Calculated properties

When a free-standing (011) slab of monoclinic (P21/c) ZrO$_{2}$ with 8 cation layers (HCl coverage of 3 per 38 Å² on each side) is calculated with r²SCAN+rVV10 (remark: not checked against measurements), the surface stress along the cell's 5.13 Å edge (positive if tensile) is -2.76 N/m, the surface stress perpendicular to the cell's 5.13 Å edge (positive if tensile) is -0.22 N/m and the magnitude of the shear surface stress along the cell's 5.13 Å edge is 1.34 N/m.